When Ge4SSeTe2 (C2/m) is calculated with LAK (remark: doubtful: it includes the strain energy of another functional's geometry), the formation energy is 0.15 eV/atom.
When NbTi₃B₄ (Pm) is calculated with DFT-r2SCAN (remark: doubtful: it includes the strain energy of another functional's geometry), the formation energy is -0.87 eV/atom.
We ran DFT-PBE on TiSiO₄ (P2) (remark: doubtful: it includes the strain energy of another functional's geometry) and found that its formation energy is -2.89 eV/atom.
When Al2MgO4 (Fd-3m) is measured, the formation enthalpy is -552.6 kcal/mol (spinel, 298.15 K, equilibrium). We ran DFT-PBEsol on normal spinel Al₂MgO₄ and found that its formation energy is -3.05 eV/atom.
When AlGaScN₃ (Cc) is calculated with SevenNet-0+D3(BJ) (machine-learned potential), the formation energy is -1.30 eV/atom.
When K2AgTaS4 (Fddd) is calculated with DFT-PBE, the formation energy is -1.05 eV/atom.
We ran PET-OMat-S (machine-learned potential) on Ti₂NbZrGe₂Si₆ (C2) and found that its formation energy is -0.49 eV/atom.
We ran DFT (LDA) on GaCd₂AgS₄ (Pmn2₁) (remark: doubtful: it includes the strain energy of another functional's geometry) and found that its formation energy is -0.63 eV/atom.